Computed values

MgMnCu4Si2S8 (Pm)
functional: AM05+U+SOC
highest spin magnetic moment among all atomic sites: 4.516 μ_B
largest magnitude of the atomic orbital moment μ<sub>L</sub>: 0.001 μ_B